First-principles data

When a freestanding (101)-oriented ZrO2 thin film 5 cation layers thick, cut from the ferroelectric orthorhombic Pca2_1 phase (c as the polar axis, unpassivated) is calculated with one-shot HSE06 on r2SCAN+rVV10 orbitals and geometries (remark: not checked against measurements; includes the effect of the field from its faces' net charge; it may have no barrier to the lower form; only metastable), the surface excess energy per unit area relative to the parent crystal, averaged over both sides is 1.680 J/m² and the energy difference E − Em (m: bulk monoclinic P21/c phase) is 840.1 meV per cation. When a free-standing (110) slab of tetragonal (P42/nmc) Hf0.5Zr0.5O2 with 6 cation layers (indexed using lattice parameters 3.6, 3.6 and 5.2 Å, Hf planes alternating with Zr planes, 1 exchange(s) of type O → 2 Cl per 26 Å² on each of the two surfaces) is calculated with r2SCAN+rVV10 (remark: not checked against measurements; the film left that phase as it relaxed, and what it became depends on the search), the area-normalized excess energy ΔE/2A (average of both faces, relative to the crystal and free HCl and H2O at 0 K) is 0.934 J/m², the excess energy over the bulk monoclinic (P21/c) polymorph and free HCl and H2O molecules at 0 K is 349.6 meV per cation and the absolute vacuum-level difference between the two surfaces is 0.11 eV. When a freestanding (001)-oriented HfO2 thin film 2 cation layers thick, cut from the ferroelectric orthorhombic Pca2_1 phase (c as the polar axis, uptake of 2 H2O per surface in a 26 Å² cell) is calculated with PBEsol on r2SCAN+rVV10 geometries (remark: not checked against measurements; includes the effect of the field from its faces' net charge; it may have no barrier to the lower form; only metastable), the slab energy in excess of the bulk crystal and free H2O at 0 K, divided by the total area of both surfaces is -0.134 J/m² and the E_rel w.r.t. monoclinic P21/c bulk and H2O(g) at 0 K is -49.4 meV per cation. We ran r2SCAN on r2SCAN+rVV10 geometries on a (0001)-cut slab of B4 (wurtzite, P63mc) GaN with 6 cationic layers and vacuum on both sides (2×2 lateral cell of 35 Å², positive face decorated with NH2⁻ and negative face with H⁺, 2 per face per cell) (remark: not checked against measurements; unsure, as the film's gap is nearly or fully closed in r2SCAN+rVV10; includes the effect of the field from its faces' net charge) and found that its slab energy in excess of the bulk crystal and free NH3 at 0 K, divided by the total area of both surfaces is 1.233 J/m², its relative energy (bulk P63mc wurtzite plus free NH3 at 0 K set to zero) is 225.4 meV per cation and its adsorption energy ΔE_ads of NH3 on the bare slab, normalized per pair of surface charges added (negative if stabilizing) is -4.524 eV.